{"compound": "thiophene adsorbed on fluorinated monoclinic HfO2(-111), with 18.3 F per nm²", "system": "coverage 0.76 per nm², intact", "method": "r2SCAN+rVV10", "remark": "the surface is metastable, as it has a lower form; a bond of the surface opens", "shortest S_ads–Hf_surf bond distance [Å]": 3.35, "largest S-C bond length change upon adsorption [Å]": 0.015}
{"compound": "amorphous SiO2 with 4.1 OH per nm²", "system": "Si atom (in a molecule with no bond to the surface; bonded to O and 3 C) of intact adsorbed SiMe3(OMe), coverage 0.69 per nm²", "method": "PBEsol ΔSCF on r2SCAN+rVV10 geometries", "remark": "not checked against measurements; one small patch, and a learned potential made the glass; the surface is metastable, as it has a lower form", "core-level Si 2p3/2 binding-energy shift (relative to Si bonded to O and 3 C in gaseous SiMe3(OMe)) [eV]": -0.25}